DFT results

- SnSi5C6 [P3m1]: r2SCAN hole effective mass (harmonic mean over directions) 0.603 m0, Hill-averaged shear modulus G_H 169.6 GPa, VRH-averaged elastic modulus E 399.3 GPa, elastic tensor component C11 449.6 GPa, elastic tensor component C12 102.0 GPa
- ordered Cd0.2Zn0.8O [I-4m2], lattice parameters set to MgZn4O5 values: r2SCAN (remark: doubtful) hole effective mass (harmonic mean over directions) 0.444 m0
- quartz (SiO2) [P3_221], +2.4% isotropic strain within the (0001) plane: PBEsol+D3(BJ) (remark: doubtful) hole effective mass (harmonic mean over directions) 3.394 m0
- YLuO3 [P3m1]: r2SCAN hole effective mass (harmonic mean over directions) 0.874 m0
- InScGaAlO6 [R3]: AM05 (remark: doubtful) hole effective mass (harmonic mean over directions) 7.180 m0
- ordered Sn0.125Si0.875C [Cm], applied [001]–[010] shear of +1.5%: LAK hole effective mass (harmonic mean over directions) 0.717 m0
- chalcopyrite NaPN2, -2.4% isotropic strain within the (001) plane: GLLB-SC hole effective mass (harmonic mean over directions) 1.482 m0
- GaAl3As4 [Cm], +1.5% shear strain between [001] and [010]: r2SCAN hole effective mass (harmonic mean over directions) 0.280 m0, elastic strain energy 0.729 meV atom⁻¹, shear stress component 0.680 GPa